DFT results

In experiments on Ir (Fm-3m), the bulk modulus is 355 GPa (fcc). According to CHGNet 0.3.0 (machine-learned potential), fcc Ir in Fm-3m has a K0 of 350 GPa. At the r2SCAN level, AgLa2Sb4Zn in P-4m2, No. 115 (-2% biaxial strain in the (001) plane) shows a volume of 26 A^3/atom. At the LDA level, C8PbSi7 in P3m1, No. 156 (at 5 GPa) (remark: doubtful: the gap is so narrow that the bands may be crossed or inverted) shows a theoretical smallest valence-to-conduction band gap at the same k-point of 0.814 eV. According to PBE, gamma-molybdenum monocarbide in P-6m2, No. 187 has a DOS within ~0.2 eV of EF of 0.217 states/eV per atom and an average band velocity magnitude at EF of 5.512 10⁵ m/s. According to vdW-DF2, W5Mo2 in Fmmm (+3.6% uniaxial strain along [010]) has a theoretical E_gap of 0.0 eV. At the PBEsol level, O8TaTiV2 in Cm, No. 8 (-3% biaxial strain in the (001) plane) shows a volume of 12 A^3/atom. At the PET-MAD-S 1.6+D3(BJ) (machine-learned potential) level, WMo3Se8 in P-6m2 (+0.5% uniaxial strain along [1-100]) shows a volume of 21 A^3/atom. According to MEAM (force field), CuPt3 in Pmmm, No. 47 (+2.4% uniaxial strain along [001]) has a volume of 14 A^3/atom. At the PBE level, HfNbO6Pb2 in R3m, No. 160 (at 9 GPa) shows a ρ of 9.742 g/cm3, a mean nearest-neighbour distance of 2.176 Å and a shortest interatomic distance involving Pb of 2.854 Å. At the PBEsol level, Cu2S2Tl in I4/mmm, No. 139 shows a DOS within ~0.2 eV of EF of 0.534 states/eV per atom. According to PET-MAD-S 1.6 (machine-learned potential), ordered Sn0.5Ge0.5As in I-42d, No. 122 (remark: doubtful: it relaxed to a cell whose proportions differ from the given one's by over 8%) has a C11 of 84.44 GPa, a C12 of 61.70 GPa, a C13 of 32.12 GPa, a C33 of 29.05 GPa and a C44 of 12.35 GPa. Experiment gives SnS2 (P-3m1) a = 3.64, c = 5.87 Å (trigonal) and a density of 4.5 g/cm³ (berndtite, synthetic). At the PBE+D3(BJ) level, 2H-tin(IV) sulfide in P-3m1, No. 164 shows an a-axis lattice constant of 3.669 Å, a unit-cell parameter c of 5.806 Å, a ρ of 4.484 g/cm3, a mean nearest-neighbour distance of 2.583 Å, a shortest S nearest-neighbour distance of 2.583 Å and a longest S–X distance (X = first-shell neighbor) of 2.583 Å. According to PET-OMat-S (machine-learned potential), LaCeBr6 in P-6 (+2% uniaxial strain along [11-20], other dimensions held) has a ΔE vs. the undeformed cell of 1.238 meV atom⁻¹ and an axial stress under uniaxial loading (tensile positive) of 0.587 GPa. According to SCAN, K2Be2AsBi in P-6m2 has a theoretical smallest valence-to-conduction band gap at the same k-point of 0.549 eV. At the PET-OMAD-S (machine-learned potential) level, Al3B2P3Sb2 in R3m, No. 160 (at 4 GPa) shows a volume of 19 A^3/atom. According to revPBE+D3(BJ), hcp cadmium metal (-4.5% biaxial strain in the (10-10) plane) (remark: doubtful) has an average band velocity magnitude at EF of 13.08 10⁵ m/s. According to PBE, CuN2RbTi in P-4m2, No. 115 has an electron band mass of 0.43 m₀. At the HSE06 level, GePbSi14 in P-42m, No. 111 (-0.8% uniaxial strain along [001]) shows a theoretical smallest valence-to-conduction band gap at the same k-point of 0.603 eV. At the PET-OMAD-S (machine-learned potential) level, NbSiTa in P3m1, No. 156 (remark: without LO-TO splitting) shows a highest phonon wavenumber at q = 0 (without LO–TO splitting) of 457 cm^-1. According to PBE, Ga8La2V2Zn in I4/mmm, No. 139 has an a-axis lattice constant of 4.305 Å and a unit-cell parameter c of 27.82 Å. According to PET-OMAD-S+D3(BJ) (machine-learned potential), AsPS3 in C2/m, No. 12 (on the lattice of AsPSe3) (remark: without LO-TO splitting) has a highest phonon wavenumber at q = 0 (without LO–TO splitting) of 454 cm^-1. At the PBEsol level, HfSiW in F-43m, No. 216 shows a formation energy per atom of 0.6 eV atom⁻¹. According to MACE-MPA-0 (machine-learned potential), La5O9Y in P3m1, No. 156 (-0.75% biaxial strain in the (11-20) plane) has a ΔE vs. the undeformed cell of 0.733 meV atom⁻¹ and a mean in-plane stress σ∥ (positive = tensile) of -0.968 GPa. In experiments on CoPd (phase not stated), the saturation moment per atom is 1.16 μB. At the PBEsol level, CoPd in P-6m2 shows a net magnetic moment μ of 1.1 Bohr magnetons per atom.